Relaxed structures from a DFT study of these cases:
- an O vacancy with added F near the interface of SiO2 on the polar faces of 4H-SiC (model 3)
- an O vacancy near the interface of SiO2 on the polar faces of 4H-SiC (model 3)

They can include metastable forms and reference structures, such as a clean host or a free molecule. Learned potentials proposed many of the starting structures, and made any amorphous part.

A periodic cell (C91FH8O61Si119, charge +1), relaxed in r2SCAN:
280
Lattice="11.0972 0 0 -0.4268 11.089 0 -0.2774 0.1456 26.3739" pbc="T T T"
C 4.133 4.508 0.607
C 3.279 7.494 0.575
C 0.045 0.066 0.739
C 8.036 0.8 0.662
C 5.035 1.539 0.689
C 1.965 2.197 0.742
C 10.135 3.025 0.718
C 7.142 3.777 0.665
C 1.161 5.234 0.735
C 5.511 9.657 0.662
C 9.303 5.979 0.785
C 6.318 6.721 0.751
C 0.338 8.187 0.78
C 8.514 8.997 0.815
C 2.422 10.423 0.832
Si 3.722 2.764 1.226
Si 9.777 1.276 1.261
Si 6.744 2.041 1.297
Si 0.732 3.511 1.323
Si 8.855 4.255 1.31
Si 5.858 4.994 1.296
Si 2.872 5.752 1.255
Si 8.035 7.217 1.332
Si 5.017 7.953 1.286
Si 4.195 10.898 1.269
Si -0.099 6.469 1.354
Si 2.035 8.67 1.358
Si 10.235 9.46 1.395
Si 7.176 10.197 1.358
Si 1.631 0.558 1.61
C 9.735 1.292 3.191
C 6.734 2.037 3.191
C 3.729 2.775 3.159
C 0.753 3.513 3.221
C 8.861 4.251 3.208
C 5.867 4.995 3.188
C 2.89 5.745 3.171
C -0.091 6.474 3.241
C 8.022 7.232 3.221
C 5.015 7.957 3.188
C 2.046 8.681 3.249
C 7.17 10.179 3.233
C 4.176 10.904 3.188
C 10.183 9.442 3.275
C 1.62 0.559 3.402
Si 6.306 0.315 3.837
Si 8.446 2.524 3.826
Si 5.444 3.27 3.809
Si 2.464 4.015 3.817
Si 10.572 4.751 3.848
Si 7.584 5.49 3.825
Si 4.591 6.231 3.818
Si 6.73 8.449 3.836
Si 3.749 9.186 3.846
Si 3.351 1.063 3.873
Si 0.316 1.808 3.896
Si 1.616 6.96 3.857
Si 9.733 7.712 3.864
Si 0.774 9.902 3.931
Si 8.885 10.67 3.861
C 6.308 0.313 5.737
C 8.443 2.529 5.732
C 5.45 3.272 5.715
C 2.469 4.015 5.729
C 10.579 4.756 5.748
C 7.586 5.493 5.727
C 4.595 6.235 5.72
C 6.73 8.449 5.737
C 3.747 9.195 5.747
C 3.337 1.062 5.764
C 0.326 1.804 5.783
C 1.617 6.97 5.754
C 9.728 7.713 5.758
C 0.769 9.919 5.808
C 8.876 10.668 5.76
Si 6.731 2.039 6.344
Si 8.871 4.26 6.346
Si 5.874 5.001 6.336
Si 1.62 0.571 6.393
Si 9.719 1.304 6.381
Si 3.75 2.787 6.36
Si 0.763 3.531 6.378
Si 2.893 5.74 6.357
Si -0.089 6.482 6.376
Si 8.018 7.22 6.352
Si 5.02 7.959 6.354
Si 2.049 8.69 6.395
Si 10.151 9.434 6.396
Si 7.164 10.172 6.364
Si 4.18 10.915 6.377
C 6.73 2.038 8.237
C 8.877 4.266 8.234
C 5.87 5.004 8.231
C 8.025 7.226 8.24
C 5.015 7.961 8.246
C 1.617 0.573 8.292
C 9.723 1.303 8.27
C 3.743 2.785 8.252
C 0.766 3.532 8.277
C 2.887 5.747 8.251
C -0.086 6.493 8.275
C 2.045 8.698 8.291
C 10.154 9.441 8.289
C 7.165 10.17 8.264
C 4.174 10.918 8.271
Si 7.167 3.767 8.826
Si 6.315 6.744 8.834
Si -0.093 0.076 8.916
Si 8.015 0.812 8.881
Si 5.022 1.56 8.884
Si 2.046 2.301 8.913
Si 10.149 3.029 8.882
Si 4.148 4.508 8.86
Si 1.189 5.26 8.9
Si 9.302 5.992 8.871
Si 3.314 7.459 8.902
Si 0.338 8.219 8.925
Si 8.452 8.943 8.902
Si 5.453 9.682 8.88
Si 2.469 10.424 8.914
C 7.163 3.775 10.699
C 6.32 6.755 10.706
C -0.089 0.08 10.825
C 8.015 0.814 10.781
C 5.02 1.565 10.795
C 2.045 2.311 10.83
C 10.142 3.026 10.78
C 4.13 4.51 10.752
C 1.181 5.267 10.809
C 9.311 5.994 10.768
C 3.308 7.455 10.823
C 0.344 8.235 10.844
C 8.462 8.94 10.819
C 5.454 9.679 10.776
C 2.471 10.431 10.819
Si 5.863 5.021 11.205
Si 8.858 4.269 11.347
Si 1.618 0.583 11.447
Si 9.722 1.302 11.426
Si 6.738 2.07 11.355
Si 0.739 3.542 11.415
Si -0.089 6.508 11.428
Si 8.023 7.198 11.392
Si 5.03 7.946 11.368
Si 7.165 10.172 11.39
Si 4.184 10.915 11.407
Si 3.756 2.804 11.454
Si 2.874 5.73 11.456
Si 2.058 8.715 11.478
Si 10.16 9.459 11.492
C 5.833 5.04 12.988
C 6.759 2.09 13.242
C 8.839 4.264 13.233
C 1.639 0.605 13.335
C 0.698 3.57 13.288
C -0.082 6.523 13.318
C 8.019 7.161 13.311
C 5.037 7.915 13.268
C 7.153 10.16 13.27
C 4.213 10.909 13.3
C 9.709 1.288 13.35
C 3.787 2.815 13.443
C 2.091 8.729 13.418
C 2.869 5.716 13.502
C 10.164 9.476 13.452
Si 6.333 0.365 13.835
Si 8.456 2.556 13.833
Si 7.47 5.395 13.809
Si 4.651 6.165 13.77
Si 6.753 8.403 13.821
Si 3.377 1.041 13.941
Si 5.577 3.412 13.851
Si 10.506 4.825 13.876
Si 0.315 1.837 13.962
Si 2.375 3.941 14.046
Si 1.59 7.025 14.031
Si 9.713 7.711 13.984
Si 3.852 9.182 13.973
Si 0.816 9.991 14.036
Si 8.807 10.668 14.003
C 6.415 4.572 15.275
F 8.438 2.654 15.436
O 6.72 8.252 15.441
O 6.439 0.511 15.454
O 10.234 5.035 15.481
O 5.269 5.637 15.457
H 9.664 7.68 15.461
O 3.416 0.828 15.563
O 2.02 3.575 15.645
O 4.222 9.098 15.613
O 8.485 10.693 15.639
O 1.439 7.2 15.666
O 1.021 10.159 15.677
Si 0.837 2.487 16.174
H 6.725 4.315 16.281
Si 5.576 8.734 16.482
Si 7.139 11.081 16.495
Si 2.35 0.116 16.562
Si 10.518 4.776 17.046
O 3.212 5.926 16.977
O 1.421 1.316 17.125
O -0.272 3.194 17.139
Si 4.779 5.987 17.062
Si 1.786 6.64 17.145
O 6.335 9.898 17.301
O 5.281 7.462 17.444
O 7.935 1.121 17.554
O 0.754 5.505 17.563
O 2.673 10.558 17.82
O 5.344 4.826 17.969
O 9.375 5.419 17.994
O 1.845 7.656 18.399
Si 7.58 1.637 19.017
O 6.971 3.136 18.994
Si 5.67 4.022 19.339
Si 9.63 6.149 19.444
O 10.53 7.513 19.399
Si 2.566 10.459 19.434
O 6.509 0.652 19.741
Si 0.932 8.077 19.7
O 4.43 3.083 19.756
O 1.166 9.689 19.792
O 8.962 1.656 19.852
O 3.842 9.55 19.884
O 8.165 6.557 19.971
O 3.016 0.845 20.121
O 10.395 5.041 20.361
O 5.876 7.79 20.444
O 5.987 5.126 20.465
Si 6.783 6.498 20.802
Si 3.799 2.065 20.864
Si 4.786 8.854 21.009
O 1.376 7.502 21.152
Si 6.266 0.521 21.352
Si 9.018 1.683 21.461
O 5.599 10.058 21.744
O 4.981 1.409 21.755
O 2.874 2.932 21.855
Si 10.336 4.45 21.869
O 10.124 0.654 22.014
O 7.578 1.176 22.038
O 9.354 3.174 21.953
O 3.828 8.037 22.009
O 2.806 5.605 22.109
Si 2.486 7.187 22.295
O 7.141 6.441 22.378
O 0.673 4.095 22.494
Si 2.276 4.183 22.682
O 9.663 5.597 22.764
O 8.752 9.629 23.258
Si 8.278 6.017 23.439
Si 9.514 11.048 23.454
O 2.031 7.561 23.841
O -0.11 11.016 24.111
O 2.697 4.167 24.259
O 8.686 7.282 24.338
Si 8.067 8.743 24.428
O 9.044 0.83 24.47
O 7.78 4.91 24.475
O 6.461 8.616 24.524
O 5.285 4.129 24.602
O 7.154 2.433 24.656
O 3.969 9.105 24.662
O 5.97 11.104 24.651
O 4.091 6.399 24.751
Si 3.179 7.726 25.036
Si 3.927 4.82 25.117
Si 7.6 0.994 25.183
Si 6.768 3.882 25.185
Si 5.39 9.676 25.179
Si 0.835 0.4 25.557
O 1.372 1.975 25.696
O 8.545 9.456 25.791
O 1.76 10.558 25.781
H 4.764 1.669 25.964
H 9.891 3.195 25.993
H 0.831 5.374 26.009
H 6.06 6.863 26.029
H 9.06 6.14 26.071
H 0.057 8.344 26.056

A periodic cell (C91FH8O61Si119, charge -1), relaxed in r2SCAN:
280
Lattice="11.0972 0 0 -0.4268 11.089 0 -0.2774 0.1456 26.3739" pbc="T T T"
C 4.121 4.505 0.597
C 3.271 7.493 0.576
C 0.037 0.062 0.739
C 8.029 0.798 0.665
C 5.028 1.536 0.691
C 1.958 2.193 0.743
C 10.129 3.022 0.718
C 7.134 3.775 0.666
C 1.153 5.23 0.734
C 6.311 6.718 0.748
C 5.505 9.654 0.665
C 9.297 5.977 0.78
C 0.332 8.183 0.781
C 8.508 8.992 0.812
C 2.415 10.42 0.832
Si 3.715 2.762 1.23
Si 9.77 1.273 1.268
Si 6.737 2.038 1.304
Si 0.725 3.507 1.329
Si 8.848 4.252 1.313
Si 5.849 4.991 1.297
Si 2.864 5.749 1.259
Si 8.028 7.213 1.336
Si 5.01 7.95 1.291
Si 4.188 10.895 1.276
Si -0.105 6.466 1.359
Si 2.029 8.667 1.365
Si 10.228 9.456 1.4
Si 7.171 10.193 1.362
Si 1.624 0.554 1.613
C 9.731 1.286 3.191
C 6.729 2.032 3.191
C 3.725 2.771 3.157
C 0.749 3.508 3.22
C 8.857 4.246 3.205
C 5.861 4.99 3.185
C 2.886 5.74 3.169
C -0.095 6.469 3.24
C 8.018 7.226 3.219
C 5.011 7.951 3.187
C 2.042 8.676 3.25
C 7.166 10.174 3.232
C 4.172 10.899 3.189
C 10.179 9.436 3.273
C 1.617 0.554 3.4
Si 6.304 0.309 3.846
Si 8.442 2.52 3.834
Si 5.44 3.266 3.818
Si 2.461 4.01 3.825
Si 7.579 5.485 3.833
Si 4.587 6.225 3.827
Si 6.726 8.443 3.844
Si 3.347 1.058 3.881
Si 0.313 1.803 3.903
Si 10.568 4.746 3.856
Si 1.613 6.954 3.866
Si 9.728 7.706 3.873
Si 3.746 9.18 3.856
Si 0.77 9.896 3.939
Si 8.881 10.664 3.869
C 6.307 0.307 5.737
C 8.443 2.522 5.73
C 5.449 3.266 5.715
C 2.468 4.009 5.727
C 10.577 4.749 5.747
C 7.584 5.486 5.726
C 4.594 6.228 5.72
C 6.729 8.441 5.735
C 3.747 9.187 5.748
C 3.336 1.056 5.764
C 0.326 1.797 5.78
C 1.617 6.962 5.755
C 9.726 7.706 5.759
C 0.767 9.912 5.808
C 8.875 10.66 5.757
Si 1.619 0.564 6.406
Si 9.719 1.296 6.39
Si 6.731 2.033 6.358
Si 3.75 2.782 6.373
Si 0.763 3.523 6.388
Si 8.87 4.253 6.361
Si 5.874 4.994 6.351
Si 2.894 5.732 6.372
Si -0.091 6.475 6.388
Si 8.016 7.211 6.367
Si 5.021 7.949 6.369
Si 2.049 8.682 6.407
Si 10.149 9.427 6.41
Si 7.164 10.163 6.375
Si 4.179 10.907 6.388
C 6.734 2.03 8.237
C 8.879 4.258 8.237
C 5.873 4.995 8.233
C 8.024 7.215 8.244
C 5.019 7.949 8.25
C 1.618 0.565 8.292
C 9.726 1.293 8.261
C 3.746 2.779 8.251
C 0.768 3.523 8.271
C 2.891 5.736 8.254
C -0.085 6.486 8.272
C 2.047 8.689 8.29
C 10.154 9.433 8.291
C 7.168 10.159 8.259
C 4.174 10.908 8.268
Si -0.094 0.07 8.934
Si 8.022 0.8 8.89
Si 5.023 1.552 8.896
Si 2.05 2.294 8.926
Si 10.152 3.016 8.893
Si 7.168 3.761 8.854
Si 4.159 4.499 8.886
Si 1.188 5.25 8.91
Si 9.304 5.985 8.89
Si 6.317 6.728 8.864
Si 3.317 7.451 8.918
Si 0.339 8.21 8.939
Si 8.452 8.93 8.921
Si 5.456 9.673 8.891
Si 2.47 10.416 8.927
C 7.17 3.766 10.714
C 6.325 6.736 10.729
C -0.091 0.076 10.828
C 8.026 0.793 10.764
C 5.023 1.554 10.783
C 2.053 2.302 10.827
C 10.151 3.008 10.767
C 4.146 4.501 10.766
C 1.182 5.257 10.797
C 9.319 5.987 10.771
C 3.311 7.446 10.819
C 0.349 8.227 10.846
C 8.464 8.922 10.823
C 5.457 9.669 10.77
C 2.472 10.421 10.819
Si 5.875 5.006 11.291
Si 6.754 2.044 11.364
Si 0.74 3.53 11.418
Si 8.878 4.25 11.367
Si -0.081 6.498 11.444
Si 8.029 7.177 11.435
Si 5.034 7.938 11.387
Si 7.17 10.161 11.4
Si 4.189 10.908 11.411
Si 1.615 0.578 11.457
Si 9.71 1.302 11.473
Si 3.77 2.793 11.48
Si 2.876 5.715 11.465
Si 2.063 8.704 11.489
Si 10.16 9.454 11.503
C 5.843 5.027 13.081
C 6.749 2.03 13.189
C 8.898 4.279 13.196
C 1.634 0.6 13.337
C 0.71 3.561 13.281
C -0.059 6.527 13.337
C 8.027 7.142 13.342
C 5.037 7.91 13.254
C 7.156 10.137 13.269
C 4.211 10.899 13.293
C 9.668 1.312 13.358
C 3.793 2.802 13.439
C 2.866 5.7 13.413
C 2.096 8.719 13.426
C 10.165 9.472 13.448
Si 6.343 0.358 13.805
Si 4.63 6.167 13.842
Si 6.753 8.379 13.833
Si 3.378 1.04 13.927
Si 5.639 3.366 13.922
Si 10.517 4.816 13.86
Si 7.5 5.308 13.906
Si 0.275 1.838 13.958
Si 2.392 3.937 14.017
Si 1.637 6.994 14.026
Si 9.717 7.707 13.989
Si 3.866 9.176 13.969
Si 0.813 9.985 14.026
Si 8.807 10.695 13.99
Si 8.318 2.701 14.062
C 6.981 3.941 15.128
O 6.462 0.524 15.431
F 8.978 2.396 15.535
O 10.259 5.028 15.478
O 4.782 6.005 15.463
H 9.711 7.69 15.47
O 6.707 8.245 15.458
O 3.417 0.822 15.554
O 2.035 3.62 15.635
O 4.225 9.131 15.61
O 8.488 10.642 15.637
O 1.672 7.095 15.684
O 1.012 10.149 15.675
Si 0.852 2.527 16.16
H 7.113 3.821 16.194
Si 2.337 0.126 16.538
Si 5.56 8.728 16.492
Si 7.146 11.066 16.468
Si 10.507 4.809 17.047
O 1.425 1.335 17.107
Si 4.706 6.048 17.061
O -0.18 3.258 17.201
Si 1.818 6.653 17.235
O 6.326 9.91 17.294
O 7.929 1.111 17.539
O 3.187 5.878 17.519
O 5.235 7.518 17.517
O 0.656 5.641 17.614
O 5.487 4.852 17.799
O 2.645 10.576 17.817
O 9.331 5.428 17.994
O 1.744 7.81 18.375
Si 7.582 1.647 18.984
O 6.996 3.151 19.007
Si 5.687 4.079 19.195
Si 9.603 6.192 19.417
O 10.472 7.581 19.434
Si 2.534 10.512 19.423
O 4.434 3.142 19.632
O 6.511 0.664 19.724
Si 0.873 8.169 19.699
O 8.963 1.643 19.835
O 1.125 9.78 19.838
O 3.803 9.599 19.898
O 8.143 6.602 19.968
O 3.02 0.911 20.088
O 10.375 5.095 20.354
O 5.934 5.186 20.354
O 5.866 7.853 20.493
Si 3.817 2.154 20.768
Si 6.746 6.522 20.763
Si 4.754 8.912 21.015
O 1.336 7.578 21.153
Si 6.25 0.578 21.326
Si 9.012 1.694 21.437
O 4.993 1.521 21.693
O 2.895 3.024 21.768
Si 10.328 4.473 21.84
O 5.543 10.131 21.759
O 9.362 3.183 21.922
O 10.112 0.668 22.016
O 7.573 1.2 22.03
O 3.794 8.1 22.023
O 2.775 5.673 22.098
O 7.102 6.385 22.347
Si 2.449 7.252 22.283
O 0.67 4.119 22.462
Si 2.275 4.232 22.634
O 9.647 5.586 22.774
O 8.737 9.639 23.255
Si 8.246 6.004 23.413
Si 9.499 11.058 23.451
O 2.008 7.592 23.848
O -0.126 11.02 24.113
O 2.697 4.181 24.215
O 8.648 7.281 24.301
Si 8.05 8.746 24.418
O 9.031 0.831 24.476
O 7.761 4.916 24.478
O 6.443 8.628 24.515
O 5.274 4.131 24.602
O 7.145 2.437 24.658
O 4.072 6.406 24.745
O 3.955 9.115 24.672
O 5.954 11.113 24.66
Si 3.163 7.734 25.037
Si 3.911 4.823 25.104
Si 7.589 0.998 25.189
Si 6.756 3.884 25.188
Si 5.377 9.683 25.184
Si 0.823 0.399 25.56
O 1.363 1.974 25.695
O 8.54 9.44 25.785
O 1.749 10.557 25.779
H 4.758 1.665 25.966
H 9.885 3.191 25.994
H 0.823 5.369 26.009
H 6.053 6.862 26.027
H 9.053 6.137 26.065
H 0.053 8.341 26.057

A periodic cell (C91FH8O61Si119, charge +1), relaxed in HSE06:
280
Lattice="11.0972 0 0 -0.4268 11.089 0 -0.2774 0.1456 26.3739" pbc="T T T"
C 4.11 4.501 0.621
C 3.272 7.488 0.593
C 8.03 0.794 0.679
C 5.025 1.53 0.714
C 10.127 3.015 0.741
C 7.124 3.77 0.678
C 5.504 9.651 0.688
C 0.037 0.057 0.76
C 1.955 2.185 0.761
C 1.15 5.223 0.76
C 9.292 5.97 0.797
C 6.308 6.714 0.772
C 0.332 8.175 0.804
C 8.511 8.983 0.824
C 2.409 10.415 0.843
Si 3.71 2.755 1.249
Si 9.77 1.266 1.283
Si 6.734 2.032 1.315
Si 0.724 3.499 1.349
Si 8.842 4.245 1.322
Si 5.841 4.986 1.31
Si 2.861 5.746 1.277
Si 5.008 7.945 1.306
Si 4.184 10.888 1.291
Si -0.109 6.457 1.375
Si 8.026 7.207 1.355
Si 2.028 8.661 1.38
Si 10.229 9.449 1.415
Si 7.174 10.187 1.37
Si 1.624 0.546 1.632
C 9.731 1.275 3.209
C 6.729 2.022 3.207
C 3.724 2.761 3.178
C 0.749 3.497 3.242
C 8.854 4.236 3.221
C 5.859 4.979 3.203
C 2.886 5.731 3.189
C 8.018 7.215 3.241
C 5.011 7.941 3.206
C 7.168 10.162 3.246
C 4.17 10.888 3.208
C -0.097 6.458 3.261
C 2.043 8.665 3.269
C 10.18 9.426 3.294
C 1.617 0.543 3.424
Si 6.304 0.297 3.849
Si 8.442 2.508 3.838
Si 5.439 3.254 3.824
Si 2.461 4.001 3.833
Si 7.578 5.473 3.839
Si 4.586 6.215 3.835
Si 6.725 8.432 3.85
Si 3.348 1.047 3.891
Si 0.313 1.792 3.911
Si 10.566 4.734 3.862
Si 1.613 6.943 3.874
Si 9.729 7.695 3.882
Si 3.746 9.168 3.864
Si 0.771 9.884 3.949
Si 8.882 10.652 3.875
C 6.309 0.29 5.747
C 8.444 2.507 5.742
C 5.45 3.25 5.728
C 2.47 3.995 5.741
C 7.585 5.47 5.739
C 4.595 6.212 5.735
C 6.73 8.425 5.747
C 3.337 1.041 5.78
C 0.328 1.783 5.795
C 10.579 4.734 5.761
C 1.619 6.946 5.77
C 9.728 7.69 5.776
C 3.748 9.17 5.762
C 0.769 9.897 5.825
C 8.876 10.644 5.771
Si 5.874 4.979 6.348
Si 1.62 0.548 6.403
Si 9.72 1.28 6.383
Si 6.733 2.016 6.352
Si 3.75 2.768 6.37
Si 0.766 3.509 6.384
Si 8.872 4.237 6.356
Si 2.896 5.715 6.374
Si -0.086 6.459 6.386
Si 8.016 7.195 6.364
Si 5.024 7.932 6.369
Si 2.051 8.664 6.407
Si 10.151 9.411 6.409
Si 7.165 10.146 6.37
Si 4.181 10.889 6.383
C 6.736 2.009 8.244
C 8.884 4.238 8.245
C 5.875 4.976 8.239
C 1.619 0.547 8.307
C 9.73 1.274 8.267
C 3.747 2.763 8.259
C 0.774 3.504 8.283
C 2.895 5.714 8.271
C -0.076 6.465 8.283
C 8.025 7.194 8.251
C 5.024 7.927 8.261
C 2.05 8.667 8.3
C 10.157 9.413 8.305
C 7.17 10.136 8.266
C 4.177 10.885 8.271
Si 7.167 3.745 8.834
Si 11.002 0.049 8.923
Si 8.026 0.775 8.868
Si 5.019 1.528 8.875
Si 2.056 2.276 8.917
Si 10.16 2.995 8.873
Si 4.167 4.48 8.887
Si 1.194 5.228 8.911
Si 9.311 5.971 8.874
Si 6.321 6.704 8.863
Si 3.323 7.429 8.913
Si 0.344 8.188 8.935
Si 8.453 8.905 8.912
Si 5.46 9.649 8.884
Si 2.474 10.392 8.91
C 7.175 3.745 10.7
C 6.331 6.705 10.743
C 8.03 0.763 10.76
C 5.014 1.525 10.766
C 2.062 2.278 10.842
C 10.167 2.983 10.769
C 4.159 4.477 10.785
C 1.191 5.227 10.825
C 9.331 5.972 10.761
C 3.319 7.42 10.82
C 8.466 8.892 10.825
C 5.462 9.642 10.773
C 2.477 10.392 10.814
C -0.524 11.144 10.848
C 0.353 8.201 10.853
Si 6.741 2.018 11.29
Si 8.887 4.241 11.302
Si 5.888 4.978 11.302
Si 1.631 0.541 11.408
Si 9.698 1.287 11.423
Si 0.755 3.504 11.406
Si -0.075 6.473 11.446
Si 8.035 7.146 11.426
Si 5.04 7.909 11.385
Si 7.174 10.124 11.388
Si 4.195 10.881 11.393
Si 3.784 2.77 11.474
Si 2.894 5.697 11.467
Si 2.072 8.674 11.472
Si 10.154 9.417 11.492
C 6.746 1.993 13.102
C 8.917 4.246 13.121
C 5.868 4.984 13.12
C 1.639 0.555 13.33
C 5.047 7.877 13.261
C 7.168 10.107 13.263
C 4.216 10.874 13.279
C 0.726 3.508 13.367
C 2.884 5.679 13.418
C -0.046 6.486 13.351
C 8.04 7.097 13.353
C 2.108 8.696 13.396
C 10.156 9.442 13.438
C 9.659 1.308 13.48
C 3.815 2.774 13.47
Si 0.314 1.763 13.684
Si 6.352 0.326 13.777
Si 6.759 8.345 13.836
Si 3.404 1.01 13.931
Si 8.289 2.675 13.888
Si 5.674 3.303 13.893
Si 10.499 4.79 13.88
Si 7.548 5.267 13.87
Si 4.649 6.14 13.864
Si 2.439 3.945 14.045
Si 1.657 6.984 14.023
Si 9.726 7.67 13.994
Si 3.877 9.15 13.967
Si 0.805 9.913 13.996
Si 8.796 10.627 14.025
C 7.176 3.747 15.108
O 6.478 0.549 15.387
O 3.405 0.765 15.548
O 10.126 4.981 15.472
O 4.838 5.933 15.476
H 9.722 7.678 15.473
O 6.734 8.253 15.457
O 4.246 9.122 15.599
O 0.981 10.066 15.633
O 2.099 3.792 15.672
O 1.716 7.174 15.66
O 8.481 10.662 15.654
H 7.168 3.756 16.192
Si 2.175 0.172 16.419
O 1.096 1.415 16.385
Si 5.582 8.732 16.486
Si 7.126 11.099 16.468
Si 1.336 2.951 16.849
Si 10.447 4.938 17.05
Si 4.705 6.055 17.077
Si 1.82 6.779 17.229
O -0.157 3.408 17.264
O 6.315 9.942 17.275
O 7.916 1.208 17.461
O 0.63 5.768 17.505
O 3.172 5.975 17.509
O 5.267 7.519 17.495
O 5.455 4.838 17.794
O 2.294 10.879 17.859
O 9.291 5.564 17.982
F 2.269 2.992 18.103
O 1.71 7.907 18.38
Si 7.599 1.698 18.952
O 7.05 3.216 18.977
Si 5.716 4.105 19.212
Si 9.547 6.304 19.434
O 10.443 7.666 19.417
Si 2.432 10.63 19.457
O 6.497 0.744 19.664
O 4.496 3.159 19.676
Si 0.837 8.233 19.73
O 8.989 1.604 19.773
O 3.744 9.702 19.776
O 1.075 9.838 19.903
O 8.094 6.74 19.951
O 2.977 0.986 20.173
O 5.961 5.24 20.327
O 10.309 5.182 20.331
O 5.76 7.887 20.433
Si 3.826 2.217 20.818
Si 6.7 6.611 20.751
Si 4.679 8.996 20.922
O 1.283 7.593 21.157
Si 6.253 0.63 21.274
Si 9.05 1.667 21.383
O 5.519 10.181 21.648
O 5.011 1.56 21.702
O 2.918 3.111 21.793
O 9.441 3.154 21.819
Si 10.309 4.505 21.801
O 3.7 8.243 21.949
O 10.112 0.63 22.001
O 7.592 1.222 21.96
O 2.803 5.752 22.098
O 7.061 6.48 22.327
Si 2.426 7.317 22.28
O 0.673 4.235 22.402
Si 2.27 4.321 22.632
O 9.545 5.534 22.756
O 8.772 9.624 23.281
Si 8.175 6.024 23.401
Si 9.506 11.056 23.456
O 2.026 7.621 23.856
O -0.123 11.056 24.126
O 2.646 4.248 24.222
O 8.643 7.27 24.297
Si 8.071 8.742 24.44
O 9.016 0.816 24.468
O 7.633 4.964 24.46
O 6.466 8.651 24.543
O 5.21 4.058 24.639
O 7.17 2.45 24.671
O 3.974 9.106 24.69
O 5.942 11.127 24.686
O 4.082 6.401 24.772
Si 3.884 4.822 25.123
Si 3.176 7.732 25.05
Si 7.588 1.003 25.198
Si 6.713 3.878 25.195
Si 5.386 9.689 25.205
Si 0.826 0.404 25.579
O 1.369 1.973 25.736
O 8.566 9.407 25.817
O 1.744 10.559 25.81
H 4.751 1.658 25.99
H 9.888 3.181 26.017
H 0.822 5.359 26.036
H 9.044 6.138 26.08
H 6.052 6.86 26.052
H 0.053 8.332 26.082
